Simulation summary

r2SCAN+rVV10//rev-vdW-DF2 predicts that the reaction H₂* + Cl* → HCl* + H* on Al/Rh-terminated RhAl(110) precovered with 6.9 Cl per nm² (in-plane cell area 1.01 nm²) (remark: the same calculation in rev-vdW-DF2 missed its lab check on clean surfaces' barriers; an adsorbed state may be short-lived) has an E_a of the reverse step, with the products adsorbed apart as the reference of 0.69 eV.
optB88-vdW//rev-vdW-DF2 predicts that the reaction Ru(C6H6)(chd)* → Ru(cyclo[CCHCHCHCHCH])(chd)* + H* on Ru(0001) precovered with 7.5 CO per nm² (1.59 nm² cell, chd: 1,3-cyclohexadiene) (remark: the same calculation in rev-vdW-DF2 missed its lab check on clean surfaces' barriers; an adsorbate's ring lies on the surface, and has nearly left its metal) has an E_a of the reverse step, with the products adsorbed apart as the reference of 2.49 eV.
RPBE//rev-vdW-DF2 gives SiH₂I₂(ads) → SiHI₂(ads) + H(ads) on C54 TiSi₂(111) (Si termination, N(CH₃)₂ precoverage 3.7 nm⁻²) (in-plane cell area 1.36 nm²) (remark: the layer rearranges into a higher form than its reference, and a lower one may exist) an E_a of the reverse step, with the products adsorbed apart as the reference of 0.66 eV.
RPBE//rev-vdW-DF2 gives the reaction SiH3Cl* → SiH2Cl* + H* on Ni-terminated δ-Ni2Si(100) (axes b < a < c) precovered with 5.7 CO per nm² (1.05 nm² cell) (remark: the layer rearranges into a higher form than its reference, and a lower one may exist; the top lies below the separated reactants or products) an E_a of the reverse step, with the products adsorbed apart as the reference of -0.03 eV, a saddle-point energy with respect to the gaseous reactant of -0.41 eV and a transition-state destabilisation relative to the clean surface, both energies referenced to the gas (positive = less stable) of 0.61 eV.
r2SCAN+rVV10//rev-vdW-DF2 predicts that SiH₃Cl(ads) → SiH₂Cl(ads) + H(ads) on Si-terminated PtSi(011), axes b < a < c, at an Si precoverage of 15.8 nm⁻² (in-plane cell area 1.58 nm²) (remark: the same calculation in rev-vdW-DF2 missed its lab check on clean surfaces' barriers; the surface itself rearranges; the layer rearranges into a lower form than its reference; an adsorbed state may be short-lived; the search may have missed a lower arrangement of the layer) has an E_a of the reverse step, with the products adsorbed apart as the reference of 1.75 eV.
RPBE//rev-vdW-DF2 gives the reaction Si2H6* → 2 SiH3* on Si-terminated CoSi2(111) precovered with 1.3 iPr-amd per nm² (1.49 nm² cell, iPr-amd: N,N'-diisopropylacetamidinate) an E_a of the reverse step, with the products adsorbed apart as the reference of 2.58 eV and a saddle-point energy with respect to the gaseous reactant of 2.34 eV.
RPBE//rev-vdW-DF2 gives the dissociation of adsorbed SiH₂I₂ into adsorbed SiHI₂ and H on PF₃-precovered Co/Si-terminated CoSi(100) (4.3 PF₃/nm²) (in-plane cell area 1.17 nm²) an E_a of the reverse step, with the products adsorbed apart as the reference of 0.34 eV and a saddle-point energy with respect to the gaseous reactant of 1.41 eV.
RPBE//rev-vdW-DF2 predicts that the reaction HI* → H* + I* on Rh(111) precovered with 1.9 (Cp) per nm² (in-plane cell area 1.57 nm²) (remark: the saddle is mainly another motion than the bond's breaking) has an E_a of the reverse step, with the products adsorbed apart as the reference of 2.05 eV.
rev-vdW-DF2 predicts that the reaction CH3OH* → CH2OH* + H* on Mo(110) precovered with 10.7 O per nm² (1.12 nm² cell) (remark: this method missed its lab check on clean surfaces' barriers; the layer rearranges into a lower form than its reference; the layer has a lower arrangement that the search missed) has an E_a of the reverse step, with the products adsorbed apart as the reference of 1.01 eV.
RPBE//rev-vdW-DF2 gives the reaction H2* → 2 H* on Al-terminated RuAl(100) precovered with 7.4 CH3 per nm² (in-plane cell area 1.07 nm²) an E_a of the reverse step, with the products adsorbed apart as the reference of 1.67 eV, a saddle-point energy with respect to the gaseous reactant of 1.26 eV and a transition-state destabilisation relative to the clean surface, both energies referenced to the gas (positive = less stable) of 0.27 eV.
RPBE//rev-vdW-DF2 predicts that the dissociation of adsorbed SiClF₃ into adsorbed SiF₃ and Cl on F-covered, Si-terminated tetragonal WSi₂(112) (9.6 F nm⁻²) (in-plane cell area 1.24 nm²) (remark: the surface itself rearranges; the layer rearranges into a higher form than its reference, and a lower one may exist; an adsorbed state may be short-lived; the barrier may be too high, as the path starts above the reactants' lowest state; may include a further rebuilding of the surface) has an E_a of the reverse step, with the products adsorbed apart as the reference of 2.07 eV.
RPBE//rev-vdW-DF2 predicts that the reaction H2* + I* → HI* + H* on Al-terminated Al3Ta(110) precovered with 6.5 I per nm² (in-plane cell area 1.4 nm²) (remark: the surface itself rearranges; the layer rearranges into a lower form than its reference; the layer has a lower arrangement that the search missed; the layer rearranges into a higher form than its reference, and a lower one may exist; only an estimate, as no saddle converged) has an E_a of the reverse step, with the products adsorbed apart as the reference of 1.49 eV.
r2SCAN+rVV10//rev-vdW-DF2 predicts that CH₃C(O)CHC(CH₂)O(ads) → CH₃C(O)CHCCH₂(ads) + O(ads) on Si-terminated IrSi(011), axes b < a < c, at an Si precoverage of 15.3 nm⁻² (in-plane cell area 1.57 nm²) (remark: the same calculation in rev-vdW-DF2 missed its lab check on clean surfaces' barriers; the surface itself rearranges; the barrier may be too high, as the path starts above the reactants' lowest state; the layer is metastable) has an E_a of the reverse step, with the products adsorbed apart as the reference of 2.26 eV.
RPBE//rev-vdW-DF2 predicts that the reaction SiH₄* + F* → SiH₃* + HF* on Si-terminated TaSi₂(101̄2) precovered with 15.7 F per nm² (in-plane cell area 1.53 nm²) (remark: the surface itself rearranges; the layer rearranges into a lower form than its reference; the layer has a lower arrangement that the search missed; the search may have missed a lower arrangement of the layer; may include a further rebuilding of the surface; a lower path, on which other bonds change too, may exist) has an E_a of the reverse step, with the products adsorbed apart as the reference of 1.67 eV.
optB88-vdW//rev-vdW-DF2 predicts that the dissociation of adsorbed Si₂H₆ into adsorbed SiH₃SiH₂ and H on CH₂CHCH₂-precovered Ni/Si-terminated NiSi(111) (1.7 CH₂CHCH₂/nm²) (in-plane cell area 1.16 nm²) (remark: the same calculation in rev-vdW-DF2 missed its lab check on clean surfaces' barriers) has an E_a of the reverse step, with the products adsorbed apart as the reference of 1.34 eV and a saddle-point energy with respect to the gaseous reactant of -0.33 eV.
RPBE//rev-vdW-DF2 predicts that the dissociation of adsorbed HCOOH to adsorbed HCO and OH on the Ir(111) surface with CO preadsorbed at a coverage of 3.9 nm⁻² (in-plane cell area 1.03 nm²) has an E_a of the reverse step, with the products adsorbed apart as the reference of 0.24 eV and a transition-state destabilisation relative to the clean surface, both energies referenced to the gas (positive = less stable) of 0.39 eV.
optB88-vdW//rev-vdW-DF2 predicts that cleavage of Si₃H₈* into SiH₃SiHSiH₃* + H* on a tetragonal MoSi₂(112) slab terminated by Si and pre-covered by 1.8 C₆H₆ per nm² (in-plane cell area 1.65 nm²) (remark: the same calculation in rev-vdW-DF2 missed its lab check on clean surfaces' barriers; an adsorbed state may be short-lived) has an E_a of the reverse step, with the products adsorbed apart as the reference of 1.47 eV.
RPBE//rev-vdW-DF2 gives the formation of Al(CH₃)₂* and H* from AlH(CH₃)₂* on the Al/Sc-terminated Al₃Sc(111) slab with Br preadsorbed at an areal density of 8.6 nm⁻² (in-plane cell area 1.16 nm²) (remark: the layer rearranges into a higher form than its reference, and a lower one may exist; an adsorbed state may be short-lived; the saddle has no imaginary mode on a rigid slab; the top lies below the separated reactants or products) an E_a of the reverse step, with the products adsorbed apart as the reference of 1.05 eV.
RPBE//rev-vdW-DF2 gives CH₄* → CH₃* + H* on Al/Co-terminated CoAl(110) with 7.7 CH₃/nm² preadsorbed (in-plane cell area 0.91 nm²) (remark: the program warned about an electronic state; the barrier may be too high, as the path starts above the reactants' lowest state) an E_a of the reverse step, with the products adsorbed apart as the reference of 0.62 eV.
RPBE//rev-vdW-DF2 predicts that the elementary step AlH(CH₃)₂* → AlH(CH₃)* + CH₃* over the Al/Ir termination of IrAl(110) after deposition of 3.9 Al atoms per nm² (in-plane cell area 1.02 nm²) (remark: an adsorbed state may be short-lived; the saddle is mainly another motion than the bond's breaking) has an E_a of the reverse step, with the products adsorbed apart as the reference of 1.78 eV.
RPBE//rev-vdW-DF2 gives dissociation of adsorbed Si₂H₆ into 2 adsorbed SiH₃ on the Si-terminated Mo₃Si(110) surface precovered with 8.9 Si per nm² (in-plane cell area 1.35 nm²) an E_a of the reverse step, with the products adsorbed apart as the reference of 2.03 eV and a saddle-point energy with respect to the gaseous reactant of 1.08 eV.
RPBE//rev-vdW-DF2 predicts that the reaction SiH3CH3* → CH3* + SiH3* on Ru/Si-terminated CsCl-type RuSi(110) precovered with 3.1 PF3 per nm² (in-plane cell area 0.97 nm²) (remark: the surface itself rearranges) has an E_a of the reverse step, with the products adsorbed apart as the reference of 0.71 eV, a saddle-point energy with respect to the gaseous reactant of 1.18 eV and a transition-state destabilisation relative to the clean surface, both energies referenced to the gas (positive = less stable) of 0.58 eV.
r2SCAN+rVV10//rev-vdW-DF2 predicts that the reaction SiH3CH3* → SiH2CH3* + H* on Si-terminated NbSi2(10-12) precovered with 3.9 N(CH3)2 per nm² (1.53 nm² cell) (remark: the same calculation in rev-vdW-DF2 missed its lab check on clean surfaces' barriers; the surface itself rearranges; the layer rearranges into a higher form than its reference, and a lower one may exist) has an E_a of the reverse step, with the products adsorbed apart as the reference of 1.09 eV.